Simulation summary

Formula, System, Theory, Remark, Result
gaseous WH2F4⁻, "doublet, anion of: tetrafluorodihydridotungsten", ωB97X-D3(BJ), -, zero point energy (ZPE) 0.630 eV; lowest harmonic vibrational frequency 155 cm-1; highest normal-mode frequency (harmonic) 2044 cm-1
gaseous SiOClBr⁻, "doublet, anion of: bromochlorooxosilicon", ωB97X-D3(BJ), -, zero point energy (ZPE) 0.158 eV
gaseous SiH(NsBu2)⁻, "doublet, anion of: (di-sec-butylamido)hydridosilicon", ωB97X-D3(BJ), more diffuse functions might bind the anion more, zero point energy (ZPE) 7.064 eV
gaseous CoOI2, name: diiodooxocobalt, ωB97X-D3(BJ), a ground state's spin is unsure, zero point energy (ZPE) 0.094 eV
gaseous Zn(OSiMe3)2⁺, "doublet, cation of: bis(trimethylsiloxo)zinc", ωB97X-D3(BJ), -, zero point energy (ZPE) 6.227 eV
gaseous n-C3F7⁻, "singlet, anion of: heptafluoropropyl radical", ωB97X-D3(BJ), -, zero point energy (ZPE) 0.945 eV
gaseous SiH3(iPr), name: isopropylsilane, ωB97X-D3(BJ), -, zero point energy (ZPE) 3.243 eV
gaseous Te(CF3)2⁻, "doublet, anion of: bis(trifluoromethyl)tellurium", ωB97X-D3(BJ), -, zero point energy (ZPE) 0.680 eV